Computed values

## TS3 (Si–N bond cleavage, Si nitride model cluster SiF3-N(SiH3)2, aqueous NH2O⁻ etchant), 3 further explicit waters, etchant at 1 mol/L, associative path; at this point: Si-N breaks
B3LYP-D4/C-PCM results
Si(central)–N(leaving) bond length: 1.770 Å
absolute value of the imaginary frequency: 105 cm^-1